Calculated properties

According to QSGW, Ca$_2$MgO$_3$ (P-3m1) has a calculated bandgap of 8.3 eV.

At the hybrid DFT (HSE06) level, α-GaAsO4 (P3121) shows a calculated bandgap of 5.4 eV.

At the hybrid DFT (HSE06) level, CuInI$_4$ (I-4) shows a calculated bandgap of 2.4 eV.

At the r2SCAN+U+rVV10 level, LaNi$_2$AsO$_6$ (P1) shows a calculated bandgap of 2.6 eV.

At the hybrid DFT (HSE06) level, Ag$_{16}$Cd$_7$RuSi$_8$O$_{32}$ (P1) shows a calculated bandgap of 1.1 eV.

At the DFT-PBEsol level, Sc$_6$Ru$_7$Al$_{16}$ (Fm-3m) shows a calculated bandgap of 0.0 eV.

According to HSE06 with spin-orbit coupling, Bi$_3$GeS$_6$ (R-3) has a calculated bandgap of 0.5 eV.

According to hybrid DFT (HSE06), AgZn$_2$BO$_4$ (I-42m) has a calculated bandgap of 2.2 eV.